Simulation summary

Task: estimate the r2SCAN with HSE06 band edges result for substitutional vanadium in diamond cubic Si (remark: this method missed its lab check).
Answer: highest stable charge 0.00 e and lowest stable charge -1 e

Task: estimate the ωB97M-V without VV10//ωB97X-D3(BJ) result for gaseous W(CO)4(OH2) (name: aquatetracarbonyltungsten) (remark: not checked against measurements).
Answer: mean static electronic polarizability 18.0 Å³

Task: estimate the DD-PBE0 on HSE06 geometries result for interstitial Pt in beta-Si3N4 (P63/m) (charge -1, spin 1/2, about C3h symmetry, nucleus: Si with 4 N at 1.72 to 1.74 Å, 3.97 Å from the atom with the most spin, mean of 6 alike) (remark: this charge is never the stable one; the isotropic part lacks core polarization).
Answer: isotropic ²⁹Si hyperfine coupling a 0.33 MHz and axial ²⁹Si hyperfine coupling b (A∥ = a + 2b) -0.34 MHz

Q: What does HSE06 give for Rh2P (Fm-3m, No. 225) (r2SCAN structure)?
A: The mean Fermi velocity is 10.8 ×10⁵ m/s.

Q: What does rev-vdW-DF2 give for an adlayer of tmeda on Co(0001) (0.85 nm² cell, tmeda: tetramethylethylenediamine) (remark: not checked against measurements)?
A: The mean adsorption energy per adsorbate (negative if bound) (1.2 per nm²) is -1.45 eV and the mean adsorption energy per adsorbate (negative if bound) (2.4 per nm²) is -1.04 eV.

Q: What does binary-encounter-Bethe (BEB) theory on Hartree-Fock orbitals with an ωB97M-V threshold give for gaseous Sn(NEtMe)2 (name: bis(ethylmethylamido)tin) (remark: not checked against measurements)?
A: The total electron-impact ionization cross section at 8 eV is 0.129 Å², the total electron-impact ionization cross section at 10 eV is 0.867 Å², the total electron-impact ionization cross section at 12 eV is 1.99 Å², the total electron-impact ionization cross section at 15 eV is 4.21 Å², the total electron-impact ionization cross section at 20 eV is 9.55 Å² and the total electron-impact ionization cross section at 30 eV is 17.4 Å².

Task: estimate the B3LYP-D4/C-PCM result for water-induced Si–Si backbond rupture in an aqueous medium at a Si(100) site modeled as Si(OH)2-Si on an edge of a Si10 cage with H termination (3 further explicit waters, in pure water, direct path with no adduct) (remark: this method missed its lab check).
Answer: Gibbs energy rise at 25 °C (between the two points that set ωB97M-V's barrier) 82.9 kJ/mol

Q: What does r²SCAN give for Ba7Al4Ge9 (Fmm2, No. 42) (r2SCAN structure, axes c < a < b)?
A: The product ρλ of resistivity and mean free path (constant mean free path, along a) is 121 ×10⁻¹⁶ Ω m², the product ρλ of resistivity and mean free path (constant mean free path, along b) is 108 ×10⁻¹⁶ Ω m², the product ρλ of resistivity and mean free path (constant mean free path, along c) is 32.8 ×10⁻¹⁶ Ω m² and the product ρλ of resistivity and mean free path (constant mean free path, from the conductivity's mean over directions) is 62.5 ×10⁻¹⁶ Ω m².

Task: estimate the r2SCAN+rVV10//rev-vdW-DF2 result for the reaction CH* → C* + H* on Si-terminated MnP-type RhSi(011) (axes b < a < c) (remark: not checked against measurements).
Answer: reaction energy (each species adsorbed separately) 0.66 eV

Q: What does HSE06 (relaxed in HSE06) give for interstitial O in amorphous Ga-Zn oxide (Ga:Zn = 5:1) (at a site where it rests at charge 0 as a peroxide ion, with O bonded to Ga at 1.84 Å, and O bonded to Ga at 1.87 Å, Ga at 1.93 Å, Fermi level at the conduction band minimum, against ½O2) (remark: a learned potential made the glass; not checked against measurements, and a related check on crystals missed; one site in one model)?
A: The formation energy (charge 0) is 1.35 eV and the formation energy (charge -2) is -2.01 eV.

Task: estimate the ωB97M-V//ωB97X-D3(BJ) result for gaseous GeH3I (name: iodogermane) (remark: not checked against measurements).
Answer: adiabatic ionization energy 9.23 eV and adiabatic electron affinity 0.70 eV

Q: What does a collision-limit estimate on CCSD(T)//PBE0-D3(BJ) give for the gas-phase reaction InFCl2 → InCl2 + F (remark: not checked against measurements)?
A: The log10 of an upper bound on the high-pressure rate constant in s⁻¹ (200 °C) is -31.0, the log10 of an upper bound on the high-pressure rate constant in s⁻¹ (300 °C) is -22.7 and the log10 of an upper bound on the high-pressure rate constant in s⁻¹ (400 °C) is -16.8.